Simulation summary

Fr2SnI4 (I4/mmm) | r2SCAN+SOC | calculated VBM–CBM gap 0.94 eV
NiPd₂Pt₃Co₄ (1 1 0) surface (P4/mmm, no. 123), t_film = 5.6 Å | HSE06 | calculated VBM–CBM gap 0.00 eV
ordered W₀.₅Mo₀.₅Te₂ (Cmm2, no. 35), freestanding sheet, 3 layers thick | MS1 | calculated VBM–CBM gap 1.08 eV
AlCuFe (1 0 0) surface (P4/nmm, no. 129), t_film = 4.4 Å | PBEsol+DMFT | calculated VBM–CBM gap 0.00 eV